Computed values

Ag2GaBS4 (I-4)
functional: PET-OMAD-S (machine-learned potential)
elastic modulus C44: 20.69 GPa
Voigt-Reuss-Hill Poisson ratio ν_VRH: 0.377
vL (polycrystal): 4.810 km/s
shear sound speed (polycrystalline): 2.140 km/s
ΘD (elastic): 273.0 K

Zr₄GaSiC₂ (P6̄m2, No. 187)
functional: PET-OMAD-S (machine-learned potential)
elastic modulus C44: 98.86 GPa
Voigt-Reuss-Hill Poisson ratio ν_VRH: 0.238
vL (polycrystal): 6.279 km/s
shear sound speed (polycrystalline): 3.683 km/s
ΘD (elastic): 480.8 K

VNb2CN2 (I4/mmm)
functional: MACE-MPA-0 (machine-learned potential)
elastic modulus C44: 53.38 GPa
Voigt-Reuss-Hill Poisson ratio ν_VRH: 0.352
vL (polycrystal): 7.636 km/s
shear sound speed (polycrystalline): 3.645 km/s
ΘD (elastic): 555.1 K

Cd₂SnS₂Se (P3m1, No. 156)
functional: PET-OMat-S (machine-learned potential)
elastic modulus C44: 25.87 GPa
Voigt-Reuss-Hill Poisson ratio ν_VRH: 0.316
vL (polycrystal): 3.938 km/s
shear sound speed (polycrystalline): 2.044 km/s
ΘD (elastic): 238.8 K

intermetallic HfLi₂ (P6/mmm, No. 191)
functional: PET-MAD-S 1.6 (machine-learned potential)
elastic modulus C44: 27.74 GPa
Voigt-Reuss-Hill Poisson ratio ν_VRH: 0.287
vL (polycrystal): 3.840 km/s
shear sound speed (polycrystalline): 2.100 km/s
ΘD (elastic): 263.2 K

calcium nickel ruthenium silicide CaNiRuSi₂ (I4̄m2, No. 119)
functional: MACE-MPA-0 (machine-learned potential)
elastic modulus C44: 60.97 GPa
Voigt-Reuss-Hill Poisson ratio ν_VRH: 0.278
vL (polycrystal): 5.929 km/s
shear sound speed (polycrystalline): 3.288 km/s
ΘD (elastic): 430.2 K

ordered Sr₀.₅Ca₀.₅Cl (R3̄m, No. 166)
functional: PET-MAD-S 1.6 (machine-learned potential)
remark: doubtful: it relaxed to a cell whose proportions differ from the given one's by over 8%
elastic modulus C44: 10.07 GPa
Voigt-Reuss-Hill Poisson ratio ν_VRH: 0.338
vL (polycrystal): 4.017 km/s
shear sound speed (polycrystalline): 1.989 km/s
ΘD (elastic): 200.8 K

BaIr2Cd (R-3m)
functional: PET-OMat-S (machine-learned potential)
elastic modulus C44: 6.00 GPa
Voigt-Reuss-Hill Poisson ratio ν_VRH: 0.358

intermetallic FePdNi (I4mm, No. 107)
functional: MACE-MPA-0 (machine-learned potential)
elastic modulus C44: 102.6 GPa
Voigt-Reuss-Hill Poisson ratio ν_VRH: 0.322
vL (polycrystal): 5.252 km/s
shear sound speed (polycrystalline): 2.691 km/s
ΘD (elastic): 382.0 K

GaB4P4Sb (I-4)
functional: PET-OMAD-S (machine-learned potential)
elastic modulus C44: 112.7 GPa
Voigt-Reuss-Hill Poisson ratio ν_VRH: 0.206
calculated Vickers hardness (empirical relation): 14.43 GPa
vL (polycrystal): 7.805 km/s
shear sound speed (polycrystalline): 4.749 km/s
ΘD (elastic): 647.2 K

Hg4CdS5 (I-4m2)
functional: PBEsol
elastic modulus C44: 24.52 GPa
Voigt-Reuss-Hill Poisson ratio ν_VRH: 0.378
vL (polycrystal): 3.402 km/s
shear sound speed (polycrystalline): 1.506 km/s
ΘD (elastic): 172.5 K

intermetallic MgYPdAu (F4̄3m, No. 216)
functional: PBEsol
elastic modulus C44: 20.48 GPa
Voigt-Reuss-Hill Poisson ratio ν_VRH: 0.399
vL (polycrystal): 3.734 km/s
shear sound speed (polycrystalline): 1.532 km/s
ΘD (elastic): 192.7 K